Task: estimate the rev-vdW-DF2 result for atomic H adsorbed on Al/Ni-terminated NiAl(110) precovered with 4.3 N(CH3)2 per nm² (0.94 nm² surface supercell).
Answer: shortest adsorbate-to-substrate H–Ni bond distance 1.66 Å and shortest adsorbate-to-substrate H–Al bond distance 2.03 Å